Within ωB97X-D3(BJ), gaseous GeMe2Cl2⁺ (doublet, cation of: dichlorodimethylgermane) is found to have a Cl-Ge-Cl angle of 113 degrees. gaseous GeCl2(C2H4)⁻ (doublet, anion of: dichloro(ethylene)germanium) was studied in ωB97X-D3(BJ), where its Cl-Ge-Cl angle equals 98 degrees.